Task: estimate the DFT-LDA result for a stack of 5 WS2 monolayers arranged as AbA BcB AbA BaB AbA (anion positions in capital letters, lowest atomic plane first) (remark: not checked against measurements).
Answer: in-plane lattice constant held at the single-layer value 3.131 angstrom, electrostatic potential step Δφ across the slab (vacuum above minus below) -0.9 mV and 2D sheet polarization normal to the plane (positive toward the top) -0.008 pC/m